First-principles data

DFT-r2SCAN run on O vacancy–NH complex near the amorphous SiO₂/amorphous InGaZnO₄ interface (model 2), 1.7 Å deep in a-SiO₂, measured from interface 1 (remark: one site in one model; includes a wider rearrangement of the stack; not checked against measurements) finished: E_pass (N₂ and H₂ molecular references, < 0 if exothermic) at E_F = E_midgap of amorphous InGaZnO₄ = -2.28 eV, ΔE_rxn for passivation from NH₃ releasing H₂ (exothermic negative), at mid-gap E_F of amorphous InGaZnO₄ = -1.29 eV